compound & method & remark & frequency per pathway of exchange descent at the step edge at 25 °C [s⁻¹] & frequency per pathway of exchange descent at the step edge at 100 °C [s⁻¹] & frequency per pathway of exchange descent at the step edge at 250 °C [s⁻¹] & frequency per pathway of exchange descent at the step edge at 400 °C [s⁻¹] \\
\hline
lone copper adatom at an A step on Cu(111) whose edge has nickel in every second site & transition-state theory on PBEsol with r2SCAN+rVV10's prefactor & the same calculation in r2SCAN+rVV10 missed its lab check on barriers; the added element's arrangement is assumed; the prefactor is assumed, and may be tenfold off & 16000 & 690000 & 4.9e+07 & 5.2e+08 \\
lone rhodium adatom at an A step on Rh(111) whose edge has tantalum in every second site & transition-state theory on r2SCAN+rVV10 with PBEsol's prefactor & this method missed its lab check on barriers; the slab's magnetism may be an artefact; the added element's arrangement is assumed; the prefactor is assumed, and may be tenfold off & 100000 & 3e+06 & 1.5e+08 & 1.2e+09 \\
a single Mo adatom at an A step (with a square microfacet) of Ir(111) & transition-state theory on RPBE with r2SCAN+rVV10's prefactor & the same calculation in r2SCAN+rVV10 missed its lab check on barriers; the prefactor is assumed, and may be tenfold off & 700 & 63000 & 1.1e+07 & 1.8e+08 \\